Computed values

atomic H adsorbed on Al-terminated γ-TiAl(110) precovered with 15.3 Al per nm², 1.37 nm² cell | rev-vdW-DF2 | Bader charge on the adsorbate (net): -0.69 e | adsorbate-induced work function change: 0.11 eV | highest-frequency harmonic mode of the adsorbate: 1770 1/cm
Ni(cyclo[CCHCHCHCH])(NO) adsorbed on Ni/Si-terminated NiSi(010) (axes b < a < c) | rev-vdW-DF2 (remark: an adsorbate's ring lies on the surface, and has nearly left its metal) | Bader charge on the adsorbate (net): -2.81 e | ΔΦ upon adsorption (1 adsorbate per 1.16 nm²): -0.45 eV | highest-frequency harmonic mode of the adsorbate: 3131 1/cm
TaH(NH2)Cp2 adsorbed on N-terminated ε-TaN(10-11) | rev-vdW-DF2 (remark: an adsorbate's ring lies on the surface, and has nearly left its metal) | Bader charge on the adsorbate (net): -1.01 e | ΔΦ upon adsorption (1 adsorbate per 1.96 nm²): -0.66 eV | highest-frequency harmonic mode of the adsorbate: 3396 1/cm
atomic Al adsorbed on Mo(110) precovered with 14.3 Al per nm², 1.12 nm² cell | rev-vdW-DF2 | Bader charge on the adsorbate (net): 0.10 e | adsorbate-induced work function change: -0.12 eV | highest-frequency harmonic mode of the adsorbate: 223 1/cm